Calculated properties

Crystal  Space group  Case  Theory  Remark  log₁₀(N_vac/N_host) for a trapped N fraction of 0.5 at T = 100 °C  log₁₀(N_vac/N_host) for a trapped N fraction of 0.5 at T = 400 °C  log₁₀(N_vac/N_host) for a trapped N fraction of 0.5 at T = 800 °C
vanadium disilicide  P6222  N bound to the V vacancy  DFT (r2SCAN)  not checked against measurements  -11.1  -6.6  -4.6
vanadium aluminium carbide  P63/mmc  N bound to the C vacancy  r2SCAN+rVV10 on rescaled r2SCAN geometries  not checked against measurements  -43.4  -24.3  -15.5